{"formula": "non-polar orthorhombic (Pbcn) HfO2", "case": "clamped to the polar phase's (001) plane at 0% biaxial strain, in its own lowest orientation", "xc": "HSE06 on r2SCAN+rVV10 geometries", "remark": "not checked against measurements", "energy relative to the polar Pca21 film [meV per formula unit]": 7.4}